Q: What does PBEsol on r2SCAN geometries give for the (0001) intrinsic stacking fault with ...ABABCACA... stacking in aluminum nitride (AlN) (space group P63mc, No. 186) (ε_xx = ε_yy = −2%, with x and y in the plane)?
A: The step in an electron's potential energy across the fault (going towards the cation face) is -0.438 eV.

Q: What does PBEsol on r2SCAN geometries give for the (6,2) 2SSF on (0001) in silicon carbide (SiC) (space group P63mc, No. 186) (4H polytype, Zhdanov notation read towards the Si face, 3% tensile strain normal to the plane, work against the constant normal stress included)?
A: The step in an electron's potential energy across the fault (going towards the cation face) is -0.181 eV.